First-principles data

Crystal & Case & Method & Remark & Result \\
\hline
Mo(110) slab with a p(2×1) array of O adatoms in threefold-coordinated hollows (½ monolayer) & C atom (bonded to 3 C and Ru; one of 2 alike) of intact adsorbed tricarbonyl(2,3-dimethylbutadiene)ruthenium, coverage 0.89 per nm² & r²SCAN on r²SCAN+rVV10 geometries & at best metastable, as a reacted form is lower & ground-state partial charge on C from Bader analysis -0.10 e; C Bader charge (core-hole state, incl. hole charge) -1.21 e; Bader electron gain ΔN of the adsorbate in response to core ionization (overestimates the transferred charge) 0.82 \\
bare NiAl (110) substrate & C atom (bonded to 3 H and N; one of 3 alike) of intact adsorbed AlH3(NMe3), coverage 1.08 per nm² & r²SCAN on r²SCAN+rVV10 geometries & the hole is probably overscreened in this small cell; a charge-transfer final state, so the main line may lie higher & C Bader charge (core-hole state, incl. hole charge) -0.84 e; Bader electron gain ΔN of the adsorbate in response to core ionization (overestimates the transferred charge) 0.57 \\